{"formula": "(2×1)-reconstructed Ge(100) surface with each dimer atom capped by a single Cl", "case": "etch step (*Ge)2(*GeCl)GeCl + MeOH(g) → (*Ge)2(*GeCl)Ge(OCH3) + HCl(g) (MeOH replacing Cl), lateral cell size: 1.28 nm²", "xc": "HSE06-D3(BJ)//r²SCAN+rVV10", "remark": "r2SCAN+rVV10 missed its lab check on barriers; the saddle may be that of another motion", "energy barrier from the adsorbed reactants to the transition state [eV]": 0.70, "ΔETS vs. isolated reactants [eV]": 0.41, "reverse activation barrier with respect to the adsorbed final state [eV]": 0.13, "overall Ea (max. rise from any state to a later one, incl. desorption) [eV]": 0.83}
{"formula": "O-site N in amorphous Ga-Zn mixed oxide ([Ga]:[Zn] = 1:5)", "case": "O site initially coordinated by four Zn (1.90, 1.95, 1.99, 2.06 Å), Fermi level at the CBM, chemical potentials from ½N2 and ½O2", "xc": "HISS", "remark": "a learned potential made the glass; not checked against measurements, and a related check on crystals missed; a single hole may be bound too weakly; one site in one model", "defect formation energy E^f[X^q] for q = 0 [eV]": 4.69}
{"formula": "amorphous HfO2 film surface with an areal OH density of 6.7/nm²", "case": "reaction MoCl5 → MoCl4* + Cl* at a full inhibitor layer of ethanol (bound by EtOH + OH* → C2H5O* + H2O; 5.9 per nm²), less one molecule per cell,, 1.19 nm² periodic slab model", "xc": "HSE06-D3(BJ)//r²SCAN+rVV10", "remark": "not checked against measurements; its electronic state is in doubt; one patch of a glass that a learned potential made", "saddle-point energy relative to the isolated reactants [eV]": 1.14, "Ea from the adsorbed state [eV]": 1.92, "inhibitor-induced shift in transition-state energy (inhibited minus uninhibited surface, each at its best site) [eV]": 4.04}
{"formula": "Mo(110)/amorphous Al2O3/Mo(110) with an excess of 6.2 O atoms nm⁻²", "case": "Mo atom (bonded to 1 O at 2.21 Å, 8 Mo at 2.53 to 3.30 Å and 1 Al at 2.78 Å; 2.0 Å from the defect's centre; in the electrode's outer plane) at an O vacancy (1.2 Å outside the electrode's outer plane) in a stack", "xc": "LAK ΔSCF on r²SCAN geometries", "remark": "atoms' shifts narrowly missed their lab check; one small model of the interface; the stack has a lower, rebuilt form", "Mo 3d core-level shift (CLS) referenced to the same atom in the defect-free cell [eV]": -0.27}
{"formula": "zinc-blende BP", "sg": "F-43m", "case": "La on B's site, with the pure elements as reservoirs", "xc": "rev-vdW-DF2 with HSE06 band edges", "remark": "not converged with the cell's size; not checked against measurements", "formation energy for EF in the middle of the band gap [eV]": 6.57, "equilibrium charge state for a mid-gap Fermi level [e]": 0.00}
{"formula": "the asymmetric 46.4° grain boundary (12 -11 5)/(16 -3 -5) (Σ29) in fcc Rh", "xc": "r²SCAN", "largest Voronoi-vertex distance to the nearest nucleus [Å]": 2.17}
{"formula": "Cl–Rb pair (neutral atoms, isolated)", "case": "collision: head-on, energy: CM frame, electronic state: lowest found", "xc": "scalar-relativistic CCSD(T)", "remark": "not checked against measurements", "internuclear separation at closest approach for E = 1 eV [Å]": 1.966, "internuclear separation at closest approach for E = 3 eV [Å]": 1.878, "internuclear separation at closest approach for E = 10 eV [Å]": 1.679, "internuclear separation at closest approach for E = 30 eV [Å]": 1.390, "internuclear separation at closest approach for E = 100 eV [Å]": 1.066, "internuclear separation at closest approach for E = 300 eV [Å]": 0.789}
{"formula": "OH-terminated wz-CoO(0001), 5.7 bridge-bonded OH per nm², a model for cobalt's native oxide", "case": "tricarbonyl(trimethylenemethane)ruthenium adsorbed on a full inhibitor layer of acetylacetone (enol) (bound by Hacac + OH* → C5H7O2* + H2O; 2.8 per nm²), less one molecule per cell,, 10 Pa gas pressure, 1.40 nm² cell", "xc": "transition-state theory on rev-vdW-DF2//r²SCAN+rVV10", "remark": "not checked against measurements; this method nearly closes the oxide's gap; with estimated vibrations", "log10(θ) at adsorption-desorption equilibrium for the intact molecule, 250 °C, reactions ignored": -9.8}
{"formula": "reaction AlH3(N(CH3)3)* → AlH3* + N(CH3)3* on Al/Ni-terminated NiAl(110) precovered with 1.2 acac per nm²", "case": "1.64 nm² cell, acac: acetylacetonate", "xc": "r²SCAN+rVV10//rev-vdW-DF2", "remark": "the same calculation in rev-vdW-DF2 missed its lab check on clean surfaces' barriers; only an estimate, as no saddle converged; the clean surface's cell may differ in width; the clean surface's value is doubtful", "transition-state destabilization relative to the clean surface, both energies referenced to the gas (positive = less stable) [eV]": -0.01}
{"formula": "Si0.5Ge0.5(100) 2×1 with a single H bonded to each dimer atom", "case": "etch step (*Ge)Ge(OH)3 + H2O(g) → *GeH + Ge(OH)4(g) (H2O breaking the last Ge-Ge back bond; once the site has reacted with 2 H2O), in-plane supercell area: 1.22 nm2", "xc": "r²SCAN+rVV10", "remark": "this method missed its lab check on barriers; one random arrangement of the alloy", "intrinsic activation energy (relative to the adsorbed reactant) [eV]": 1.63, "ΔETS (relative to the separated reactants) [eV]": 1.14, "reverse barrier height referenced to the adsorbed products [eV]": 1.41}
{"formula": "zinc-blende AlP", "sg": "F-43m", "case": "H on P's site, charge +2, H relaxed off the site, no free-carrier scattering, 1e20 defects/cm³", "xc": "r²SCAN + T-matrix and Boltzmann transport", "remark": "this method missed its lab check on dopants that give free carriers; the defect's scattering is probably a little low", "average inverse relaxation time for phonon-defect scattering at 1 THz (force-constant change ΔK only) [ns⁻¹]": 0.47, "average inverse relaxation time for phonon-defect scattering at 1.5 THz (force-constant change ΔK only) [ns⁻¹]": 3.0, "average inverse relaxation time for phonon-defect scattering at 2 THz (force-constant change ΔK only) [ns⁻¹]": 14, "average inverse relaxation time for phonon-defect scattering at 3 THz (force-constant change ΔK only) [ns⁻¹]": 190, "average inverse relaxation time for phonon-defect scattering at 4 THz (force-constant change ΔK only) [ns⁻¹]": 140, "average inverse relaxation time for phonon-defect scattering at 6 THz (force-constant change ΔK only) [ns⁻¹]": 84}
{"formula": "corundum-type gallia", "case": "Na atom occupying a Ga lattice site (Na(Ga)), defect charge -2, conc. 1E20 cm-3, w/o free-carrier scattering, directional avg.", "xc": "PBEsol (partly with r²SCAN force constants) + T-matrix and Boltzmann transport", "remark": "the same calculation in r2SCAN missed its lab check on dopants that give free carriers; the defect's scattering is probably a little low", "phonon thermal conductivity at 300 K with defect-induced force-constant changes but no mass difference [W m-1 K-1]": 14.0}